Simulation summary

Formula, Space group, Theory, Result
La7Zn3, C2/m, r2SCAN meta-GGA, bulk modulus B0 35 GPa
MoVCsF6, No. 74, r2SCAN+U, local magnetic moment on V 2.24 Bohr magnetons; local magnetic moment on Mo 1.75 Bohr magnetons